DFT results

intermetallic RhPt₅ (space group Cmmm) by r²SCAN -> volume 15 Å³ per atom